DFT results

Q: What does r²SCAN give for the cubic V4GaSe8(001) surface (15.1 Å slab)?
A: The work function is 5.00 eV.

Task: estimate the HSE06 result for the Sc2PdAg(110) surface in P4/mmm (11.7 Å slab).
Answer: work function 3.48 eV

Task: estimate the HSE12s result for the CaLaCuGa(110) surface in F-43m (7.7 Å slab).
Answer: work function 3.25 eV

Q: What does PBEsol+D3 give for the SnSi4C(100) surface in Imm2 (7.1 Å slab)?
A: The work function is 4.93 eV.

Q: What does SCAN+rVV10 give for the YRuO4(001) surface in P21/c (10.8 Å slab)?
A: The work function is 4.67 eV.

Q: What does r²SCAN give for a (001) slab of Sc2Zr2N3 (about 11 Å thick, orientation given in the ordered crystal's axes, with hafnium in place of the outermost zirconium)?
A: The work function is 3.69 eV.

Task: estimate the r2SCAN+SOC result for the AuCu3-type UIr3(111) surface (9.2 Å slab).
Answer: work function 4.19 eV

Q: What does PBEsol give for the V4Rh(001) surface in C2/m (15.7 Å slab)?
A: The work function is 3.93 eV.

Task: estimate the HSE06 result for the Ti2Ta2Zn(010) surface in Fmmm (6.5 Å slab).
Answer: work function 4.50 eV

Task: estimate the r²SCAN result for the Hf2GaN(10-10) surface in P63/mmc (5.5 Å slab).
Answer: work function 4.24 eV

Q: What does HSE06 give for the Zr3RhNi2Ga3(10-10) surface in P-62m (12.0 Å slab)?
A: The work function is 3.97 eV.

Q: What does r2SCAN+SOC give for the (010) surface of TaW2Mo in Imm2 (11.2 Å film)?
A: The work function is 4.78 eV.

Q: What does PBEsol give for the Pd2AsSe(001) surface in P21/c (14.2 Å slab)?
A: The work function is 4.94 eV.

Q: What does PBEsol give for the NbRhNi2(001) surface in Pmmn (4.6 Å slab)?
A: The work function is 4.52 eV.

Q: What does r²SCAN give for the D0a NbNi3(001) surface (9.0 Å slab)?
A: The work function is 4.26 eV.

Task: estimate the PBEsol result for the La6Co2N(110) surface in C2/m (3.7 Å slab).
Answer: work function 2.47 eV